Calculated properties

isolated neutral Ar–Cs atom pair, lowest-lying state found, central collision (b = 0), energy in the centre-of-mass frame by scalar-relativistic ωB97M-V (remark: not checked against measurements) => distance of closest approach at 1 eV 2.645 angstrom, distance of closest approach at 3 eV 2.317 angstrom, distance of closest approach at 10 eV 1.934 angstrom, distance of closest approach at 30 eV 1.567 angstrom, distance of closest approach at 100 eV 1.189 angstrom, distance of closest approach at 300 eV 0.876 angstrom
amorphous In-Ga-Zn oxide (In:Ga:Zn = 1:3:2), O atom (bonded to 1 In, 1 Ga and 1 Zn; 3.56 Å from the defect) at interstitial H (charge +1; as a hydroxyl; nearest metals Zn at 2.5 Å, In at 2.7 Å, Zn at 2.8 Å, Ga at 3.0 Å and Zn at 3.0 Å) by HSE06 on r2SCAN geometries (remark: such values missed their lab check; a learned potential made the glass) => C_Q (e²qQ/h) of ¹⁷O 3.64 MHz
gas-phase dissociative electron attachment e⁻ + MoCpBr2 → MoBr2⁻ + Cp by PBE0-D3(BJ)//ωB97X-D3(BJ) (remark: not checked against measurements) => thermochemical threshold Eth(0 K) 1.21 eV
GaN(0001) with 0.75 ML NH2 and 0.25 ML NH3 on the top-layer Ga atoms, band of the rock of NH3 bonded to Ga (mixed with the rock of NH2 bonded to Ga; wag of NH2 bonded to Ga; the lower in wavenumber of 2 such; 5 modes per cell), A_cell = 1.0 nm² by PBEsol (remark: not checked against measurements; the slab has an unscreened polarization field; rough, from few k-points) => IR intensity per cell summed over both in-plane directions 1100 km/mol
gas-phase dissociative ionization e⁻ + InMe2(NSi2H6) → InMe(NSi2H6)⁺ + CH3 + 2 e⁻ by B2GP-PLYP-D3(BJ)//ωB97X-D3(BJ) (remark: not checked against measurements) => thermochemical threshold Eth(0 K) 8.92 eV
wet-etch step in which aqueous H3PO4 breaks the In-N bond of [In(OH)3-NH2]⁻ (model cluster for InN at high pH), 3 additional explicit waters, etchant concentration 1 mol/L, via initial coordination of the entering group to the metal by ωB97M-V/SMD//B3LYP-D4 (remark: this method missed its lab check; includes the metal's uptake of water; the metal may hold too few waters) => ΔE_elec of the reactant complex vs. separated reactants -202.1 kJ mol⁻¹, ΔE‡_el (separated reactants → TS1, In-O bond formation) -193.1 kJ mol⁻¹, electronic energy, with respect to the isolated reactants, of the intermediate with the bond unbroken and a new group other than H2O bound to the metal centre -228.2 kJ mol⁻¹, electronic energy ΔE of the second TS (rupture of the In–N bond) measured from the separated reactants -174.5 kJ mol⁻¹, electronic energy of the exit-channel complex relative to the separated-reactant asymptote -198.2 kJ mol⁻¹
Al(C2H5)3 on Al/Sc-terminated Al3Sc(111) by rev-vdW-DF2 (remark: this method missed its lab check on binding energies) => free energy of adsorption with harmonic vibrational contributions at 200 °C and 10 Pa -0.04 eV, free energy of adsorption with harmonic vibrational contributions at 300 °C and 10 Pa 0.25 eV, free energy of adsorption with harmonic vibrational contributions at 400 °C and 10 Pa 0.54 eV
amorphous InGaZnO4 (cooled at 3 K/ps), O atom (bonded to 1 In, 1 Ga and 2 Zn; 3.96 Å from the defect) at interstitial H (charge -1; as H on metal; nearest metals Zn at 1.7 Å, In at 2.0 Å, Ga at 2.4 Å, Zn at 3.0 Å and Ga at 3.1 Å) by HSE06 on r2SCAN geometries (remark: such values missed their lab check; a learned potential made the glass; usually not the lowest form at this charge) => C_Q (e²qQ/h) of ¹⁷O 3.22 MHz
hydroxylated monoclinic ZrO2(-111) facet bearing 4.5 bridging OH groups per square nanometer, bis(ethylcyclopentadienyl)ruthenium adsorbed on a full inhibitor layer of butylphosphonic acid (bound by BuPO3H2 + OH* → PC4H10O3* + H2O; 4.5 per nm²), less one molecule per cell,, supercell area 1.33 nm², p_gas = 10 Pa by transition-state theory on rev-vdW-DF2//r2SCAN+rVV10 (remark: not checked against measurements; the reference layer relaxed to a lower form; with estimated vibrations) => log10 of the equilibrium fractional coverage by the intact molecule at 250 °C, ignoring reactions -6.6
Rh(CH3C(O)CHC(CH2)O)(C2H4)2* → Rh(C2H4)2* + CH3C(O)CHC(CH2)O* on Rh(211) by harmonic transition-state theory on optB88-vdW//rev-vdW-DF2 (remark: the same calculation in rev-vdW-DF2 missed its lab check on barriers) => log10 k_fwd (s⁻¹) at 200 °C 4.3, log10 k_fwd (s⁻¹) at 300 °C 5.9, log10 k_fwd (s⁻¹) at 400 °C 7.1
amorphous phase of AlN, reaction Al-N + NH3 → Al-NH2 + H-N of one molecule with one Al-N bond, a single bond of length 1.86 Å selected for low TS energy, target Al bound to 4 N, departing N bound to 4 Al at 86°, 107° and 162° from the bond by r2SCAN+rVV10 (remark: this method missed its lab check on reaction energies; a learned potential made the glass; other bonds change too; the search is unsure in glasses with a metal; the attacked bond doesn't fully break) => ΔG_rxn (25 °C, each gas at 1 bar) 0.27 eV, ΔG_rxn (400 °C, each gas at 1 bar) 0.93 eV, ΔG_rxn (900 °C, each gas at 1 bar) 1.76 eV
the reaction CHC* + O* → C2* + OH* on Ru(10-11) by r2SCAN+rVV10//rev-vdW-DF2 (remark: the same calculation in rev-vdW-DF2 missed its lab check) => barrier height from the separately adsorbed reactants 1.67 eV